{"compound": "BNaO4Zn2", "space_group": "I-42m", "method": "r²SCAN", "me* (DOS) [m0]": 0.36, "electron effective density of states (Nc) at room temperature [per cm³]": 5.4e+18, "energy separation between the two lowest conduction bands [eV]": 4.56, "valence-band hole effective mass [m0]": 1.9, "valence-band density-of-states effective mass [m0]": 3.2, "effective DOS Nv (T = 300 K) [per cm³]": 1.4e+20}
{"compound": "H6K2PtS6", "space_group": "P-3", "method": "r²SCAN+rVV10 shifted to the HSE06 gap", "energy at which direct absorption first reaches 1 per micrometre [eV]": 3.18, "calculated excess of the optical onset over the energy gap [eV]": 0.11, "energy at which direct absorption first reaches 10 per micrometre [eV]": 3.40, "α at 589 nm (direct transitions only) [per μm]": 0.00, "limiting efficiency of a 0.5-micrometre-thick solar cell based on the direct absorption spectrum [%]": 2.8}
{"compound": "Ca-Ag-Zn-Ga compound CaAgZn2Ga2", "space_group": "P-3m1", "method": "r²SCAN", "σ_abs/V for a small spherical nanoparticle in water at λ = 400–700 nm [μm²/μm³]": 16, "σ_abs/V for a small spherical nanoparticle in water at λ = 700–1350 nm [μm²/μm³]": 4.7}
{"compound": "Sc2MgNi2", "space_group": "P4/mbm", "method": "r²SCAN", "remark": "metallic, and in good metals electrons carry most of the heat", "bulk/shear modulus ratio": 3.57, "longitudinal speed of sound [km s⁻¹]": 5.24, "transverse sound velocity [km s⁻¹]": 2.37, "average elastic wave velocity vm [km s⁻¹]": 2.67, "θD [K]": 309, "amorphous limit of the lattice thermal conductivity [W m-1 K-1]": 0.84}